LAK + Landauer transport predicts that the MnP-type NiSi (011) twin boundary with Sn in place of Si (1.51 solutes per nm² of boundary) (remark: the same calculation in r2SCAN missed its lab check on pure metals' clean boundaries; may not be converged) has a specific resistance added to the clean boundary's of 0.080 fΩ m², a specific resistance of 1.97 fΩ m², a mean electron reflection probability of 52.4 % and a Landauer conductance per area of 0.2661 ×10¹⁵ S/m².
r²SCAN on r²SCAN+rVV10 geometries predicts that an N atom (bonded to 2 C, and to Ga of the surface) of intact adsorbed pyridine on bare β-Ga2O3 (010) surface (θ = 0.73 nm⁻²) (remark: the surface is metastable, as it has a lower form; less sure, as electrons probably drifted into a level that the hole pulls down) has a Bader charge of N (with the core hole, counting its charge) of -1.23 e and an adsorbate's gain of Bader electrons with the core hole (which overstates the charge transfer) of 0.28.
r²SCAN+rVV10//rev-vdW-DF2 predicts that the reaction Cu(iPr-amd)* + H* → Cu* + HiPr-amd* on Al/Cu-terminated θ-CuAl2(101) (HiPr-amd: N,N'-diisopropylacetamidine, iPr-amd: N,N'-diisopropylacetamidinate) (remark: the same calculation in rev-vdW-DF2 missed its lab check) has an activation barrier from the separately adsorbed reactants of 1.62 eV.
RPBE predicts that In diffusion in bulk fcc Rh (remark: the same calculation in r2SCAN missed its lab check) has an energy of the substitutional In above the most stable state of In there of 0.00 eV and an energy of the pair of substitutional In and a vacancy on Rh sites above the most stable state of In there of 1.43 eV.
DD-PBE0 on HSE06 geometries gives Ga on As's site next to Ga on As's site in zinc-blende GaAs [F-43m] (charge +1, spin 1/2, about Cs symmetry, nucleus: Ga with 2 As at 2.42 Å and 2 Ga at 2.43 to 2.63 Å, 2.63 Å from the atom with the most spin) (remark: the ground state is unsure; the isotropic part lacks core polarization) an isotropic ⁶⁹Ga hyperfine coupling a of -35.8 MHz and an axial ⁶⁹Ga hyperfine coupling b (A∥ = a + 2b) of -1.55 MHz.
HSE06 on r²SCAN+rVV10 geometries predicts that Mg and Ti co-doped wurtzite AlN (16.7% and 16.7% of cation sites, respectively) ((0001) thin film under -3% biaxial strain, one quasirandom Al32Mg8Ti8N48 supercell) (remark: this method missed its lab check) has a theoretical band gap (counting any defect levels) of 2.60 eV.
ωB97M-V//r²SCAN+rVV10 predicts that the etch step *InBr + Br2(g) → *InBr-Br + Br (on 1 P), where Br is shared with In (Br2 splitting its Br-Br bond; once the site has reacted with 1 Br2) on bare InP(110) (1.47 nm² cell) (remark: not checked against measurements) has an adsorption energy before reaction (negative if bound) of -0.66 eV and a reaction energy (from the separated reactants to the product) of -1.85 eV.
a mean-field microkinetic model on rev-vdW-DF2 (worse than guessing on published processes) gives thermal ALD of RuAl on Al/Ru-terminated RuAl(110) from Ru(chd)(CO)3, then AlH3(N(CH3)3) (doses: 10 Pa for 2 s then 100 Pa for 10 s, with 5 s purges, chd: 1,3-cyclohexadiene) (remark: this model missed its lab check; growth from the precursor alone may be false; the model has no sink for the precursor's carbon, so any that stays limits growth; the cycles deposit an excess of the co-reactant's metal, with solid C favoured; the co-reactant alone keeps depositing its own metal; the precursor alone deposits more if its residues can form a compound) a net Al growth per cycle (300 °C) of 1.2e+07 atoms/nm² and a net Ru growth per cycle (300 °C) of 0.00 atoms/nm².
r²SCAN+rVV10 gives one Ne atom in amorphous Al2SiO5 (remark: not checked against measurements; a learned potential made the glass) a barrier to permeation (highest point of the easiest path through the glass, relative to the free gas, median over 5 cells) of 1.61 eV and a barrier to permeation with zero-point energy (highest point of the easiest path through the glass, relative to the free gas, median over 5 cells) of 1.65 eV.
binary-encounter-Bethe (BEB) theory on G0W0 levels//ωB97X-D3(BJ) predicts that gaseous SnH2(OMe2) (name: (dimethyl ether)dihydridotin) (remark: not checked against measurements) has a total electron-impact ionization cross section at 50 eV of 13.3 Å², a total electron-impact ionization cross section at 70 eV of 13.5 Å², a total electron-impact ionization cross section at 100 eV of 12.7 Å², a total electron-impact ionization cross section at 200 eV of 9.74 Å², a total electron-impact ionization cross section at 500 eV of 5.58 Å² and a total electron-impact ionization cross section at 1000 eV of 3.35 Å².
a collision-limit estimate on ωB97M(2)//PBE0-D3(BJ) predicts that the gas-phase reaction [Be(OMe)2]2 → 2 Be(OMe)2 (remark: not checked against measurements) has a log10 of an upper bound on the high-pressure rate constant in s⁻¹ (200 °C) of -4.6, a log10 of an upper bound on the high-pressure rate constant in s⁻¹ (300 °C) of -0.1 and a log10 of an upper bound on the high-pressure rate constant in s⁻¹ (400 °C) of 3.0.
PBEsol gives the band of the O-H stretch of hydrogen-bonded OH bonded to Si (one mode per cell) at the reacting site after the step O-H* + Ir(EtCp)(cod) → O-Ir(cod)* + EtCpH (cod = 1,5-cyclooctadiene) on hydroxylated α-cristobalite SiO2(101) (single silanols, 4.9 OH/nm²) (1.6 nm² supercell) (remark: not checked against measurements; another conformer than in r2SCAN+rVV10; the product may have lower forms; rough, from few k-points) an infrared intensity (per cell, summed over both in-plane directions) of 1400 km/mol.
HSE06 predicts that Al(Zr)-H(i) in HfZrO4 [Pc, No. 7] (polar orthorhombic phase, Hf and Zr in alternate (001) planes, charge +1, spin 1/2, about C1 symmetry, nucleus: O with 1 H at 0.98 Å, 1 Al at 1.93 Å, 1 Hf at 2.37 Å and 1 Zr at 2.61 Å, 2.76 Å from the atom with the most spin) (remark: a lower, rearranged state exists) has a net p spin on the atom (in its PAW sphere) of 0.016 electrons.
HSE06 ΔSCF gives a Hf atom (bonded to 5 O at 1.89 to 2.17 Å; 2.9 Å from the defect's centre; 2.8 Å into the amorphous Hf0.5Zr0.5O2 from the SiO2/Hf0.5Zr0.5O2 interface nearest the channel's lower face) at interstitial H (charge +1; 4.9 Å into the amorphous Hf0.5Zr0.5O2 from the SiO2/Hf0.5Zr0.5O2 interface nearest the channel's upper face) in a stack of Hf0.5Zr0.5O2/SiO2 on Si(001) (remark: atoms' shifts narrowly missed their lab check; one small model of the interface; without the defect, a final state kept from drawing electrons into an empty level; a final state kept from drawing electrons into an empty level; the frozen core made Hf's shifts 21% too large in test molecules) a core-level Hf 4f binding-energy shift (relative to the same atom without the defect) of 0.16 eV.
PBEsol on HSE06 geometries predicts that Ru on Al's site in wurtzite AlN [P63mc] (charge -2, spin 3/2, about C3v symmetry, nucleus: N with 3 Al at 1.81 to 1.82 Å and 1 Ru at 2.21 Å, 2.21 Å from the atom with the most spin, mean of 3 alike) has an isotropic ¹⁴N hyperfine coupling a of 3.44 MHz, an axial ¹⁴N hyperfine coupling b (A∥ = a + 2b) of 0.81 MHz, a quadrupole coupling eQVzz/h of ¹⁴N of 0.92 MHz and a net spin on the atom (in its Voronoi cell) of 0.120 electrons.
r²SCAN gives vacant N site near the boundary between Si3N4 and GaN(1-100) (6.3 Å from interface 2 on the GaN side, site with 4 Ga neighbors) (remark: one site in one model; one charge is only metastable; the same calculation in HSE06 missed its lab check) a transition level above valence band of GaN (0/-1) of 2.53 eV.
rev-vdW-DF2 gives bond scission in SiH3CH3* yielding SiH2CH3* + H* on hexagonal MoSi2(10-11) terminated by Si atoms (remark: this method missed its lab check) an activation barrier from the adsorbed reactant of 0.49 eV and an energy of the transition state relative to the gas-phase reactant of 0.15 eV.
transition-state theory with Eckart tunneling on ωB97M-V//ωB97X-D3(BJ) gives TaH(CH3)2Cl2 + BH3 → TaH2(CH3)Cl2 + BH2CH3 (gas-phase ligand exchange) (remark: not checked against measurements; in ωB97M-V at 300 °C it's limited by collisions, so only an upper bound; overstated, as the saddle lies below the reactants; the pair may be trapped as a complex) a log10 of the rate constant in cm³ molecule⁻¹ s⁻¹ (100 °C, high-pressure limit) of -9.2, a log10 of the rate constant in cm³ molecule⁻¹ s⁻¹ (200 °C, high-pressure limit) of -9.2, a log10 of the rate constant in cm³ molecule⁻¹ s⁻¹ (300 °C, high-pressure limit) of -9.1 and a log10 of the rate constant in cm³ molecule⁻¹ s⁻¹ (400 °C, high-pressure limit) of -9.1.
r²SCAN on r²SCAN+rVV10 geometries predicts that an O atom (bonded to 2 H, and to Ge of the surface) of intact adsorbed H2O on bare Ge(100), with buckled dimers (p(2×2)) (coverage 0.78 per nm²) has a Bader charge of O (ground state) of -1.22 e, a Bader charge of O (with the core hole, counting its charge) of -0.96 e and an adsorbate's gain of Bader electrons with the core hole (which overstates the charge transfer) of 0.34.
r²SCAN + transition-state theory with a kT/h prefactor predicts that O vacancy in the vicinity of the a-SiO2/a-HfO2 interface (model no. 2) (1.8 Å into the amorphous HfO2 from interface 1, total charge 0, reaction: among the atoms of the O vacancy + H2, a step that breaks Hf-O, Hf-O, Hf-H, Hf-H, Hf-O and Hf-O and forms Hf-H, Hf-H, Hf-O and Hf-H) (remark: one path at one site in one model; a more direct path may be much lower; not checked against measurements) has a log10 of the zero-point-corrected forward rate per second (at 125 °C) of 7.3, a log10 of the zero-point-corrected forward rate per second (at 400 °C) of 9.8, a log10 of the zero-point-corrected reverse rate per second (at 125 °C) of -2.7 and a log10 of the zero-point-corrected reverse rate per second (at 400 °C) of 3.9.
r²SCAN molecular dynamics gives the recoil ejection of HfF from the surface of m-HfO2(-111) bearing 2.3 nm⁻² terminal and 2.3 nm⁻² bridging OH, then with F substituted for OH at 4.6 nm⁻² (outward-normal kick to the whole HfF group incl. shared ligands, 5 Hf-O, 1 Hf-F and 1 F-Hf bonds to the surface, Hf 1.19 Å below the highest atom, 1.31 nm² cell, 0 K, one trajectory, 19.54 eV recoil) (remark: may be off, as the trajectory didn't conserve energy well) an angle of its flight from the normal (as the HfF2O comes clear) of 53 degrees, a kinetic energy of its lateral motion (as the HfF2O comes clear) of 1.35 eV, a kinetic energy of its rotation and vibration (as the HfF2O comes clear) of 1.88 eV, a kinetic energy of the slab (as the HfF2O comes clear) of 2.38 eV and a largest displacement in the slab (as the HfF2O comes clear) of 0.57 Å.
HSE06 predicts that single Co adatom on a freestanding 1T-HfS2 monolayer (remark: depends on the cell's size; not checked against measurements) has a binding energy of the free neutral atom to the sheet (positive if bound) of 2.36 eV.
ωB97X-D3(BJ) gives the transition structure for gas-phase silyl-group transfer between CuI and SiHCl3 to form Cu(SiCl3) and HI (S = 0 pathway) a Cu-I distance (breaking bond) of 2.42 Å, a Cu-I Mayer bond order (breaking bond) of 0.92, a H-Si distance (breaking bond) of 2.41 Å, a H-Si Mayer bond order (breaking bond) of 0.13, a Cu-Si distance (forming bond) of 2.27 Å and a Cu-Si Mayer bond order (forming bond) of 0.80.
RPBE at r²SCAN's lattice predicts that N(O)-H(i) in argutite (GeO2) (charge +1, Cs symmetry, local vibrational mode: the highest of 3, mainly a stretch of O-H) (remark: rough, as the stretch pulls hard on its neighbours) has a harmonic wavenumber of 3150 cm-1.
HSE06 on r²SCAN geometries gives an In atom (bonded to 6 O; 3.69 Å from the defect) at an O vacancy holding two H (charge 0; as two H on metals; the missing O was bonded to 2 In and 2 Zn; nearest metals In at 2.1 Å, Zn at 2.2 Å, Zn at 2.4 Å, In at 2.8 Å and Zn at 3.0 Å) in amorphous indium-zinc oxide (1:2 In:Zn) (remark: such values missed their lab check, which had only other elements; a learned potential made the glass; includes a lasting rearrangement of the glass; the sign means little, as η is near 1) a quadrupole coupling C_Q of ¹¹⁵In of -205 MHz.
RPBE//rev-vdW-DF2 gives the reaction Pt(CH3)3(Cp)* → Pt(CH3)2(Cp)* + CH3* on Si-terminated PtSi(011) (axes b < a < c) precovered with 17.7 Pt per nm² (1.58 nm² surface supercell) (remark: the barrier may be far too high, as the path may not begin at the reactant's lowest pose; it binds differently on the clean surface) an energy of the transition state less that on the clean surface, both relative to the gas of 0.42 eV.
r²SCAN gives a Hf atom (bonded to 5 O at 2.04 to 2.64 Å; 5.1 Å into the amorphous HfO2 from the electrode's outer plane) in a stack of TiN(111)/a-HfO2/TiN(111) MIM structure with 5.2 added oxygen atoms per nm² (remark: one small model of the interface; the stack has a lower, rebuilt form) a Bader charge of Hf (ground state) of 1.92 e.
PBEsol predicts that a Ge(Zn) center in ZnSe (neutral charge state) (remark: from a small supercell, whose images affect the defect strongly) has a distance from Ge to Se (the 4 nearest Se) of 2.65 Å and a stretching force constant between Ge and Se (the 4 nearest Se) of 3.9 eV/Å².
transition-state theory with Eckart tunneling on r²SCAN-D4//ωB97X-D3(BJ) (ωB97X-V for some structures) gives WO(CH3)F3 + Al(CH3)3 → WO(CH3)2F2 + Al(CH3)2F (gas-phase ligand exchange) (remark: not checked against measurements; overstated, as the saddle lies below the reactants) a log10 of the rate constant in cm³ molecule⁻¹ s⁻¹ (100 °C, high-pressure limit) of -9.6, a log10 of the rate constant in cm³ molecule⁻¹ s⁻¹ (200 °C, high-pressure limit) of -10.3, a log10 of the rate constant in cm³ molecule⁻¹ s⁻¹ (300 °C, high-pressure limit) of -11.1 and a log10 of the rate constant in cm³ molecule⁻¹ s⁻¹ (400 °C, high-pressure limit) of -11.7.
rev-vdW-DF2 predicts that a Ni_PtV_Se defect pair in a free-standing 1T-PtSe2 monolayer (remark: depends on the cell's size; a lower bound, as the guest's own compounds aren't counted; not checked against measurements) has a formation energy when neutral (Pt-rich, with Ni from fcc Ni) of 1.65 eV and a formation energy when neutral (Se-rich, with Ni from fcc Ni) of 1.21 eV.
PBE0-D3(BJ)//ωB97X-D3(BJ) predicts that the gas-phase dissociative ionization e⁻ + Ru(CO)2(tBu-dad) → Ru(CO)2⁺ + tBu-dad + 2 e⁻ (tBu-dad: 1,4-di-tert-butyl-1,4-diazabutadiene) (remark: not checked against measurements; a ground state's spin is unsure) has a thermochemical threshold energy at 0 K of 10.41 eV.
r²SCAN gives an O atom (bonded to 2 Ga and 1 Zn at 1.83 to 1.93 Å) in In-Ga-Zn oxide (amorphous, 2:3:1 metal atomic ratio) (melt-quench model no. 7, without defects) (remark: such values missed their lab check; a learned potential made the glass) a quadrupole coupling C_Q of ¹⁷O of 4.85 MHz and a field-gradient asymmetry η of 0.35.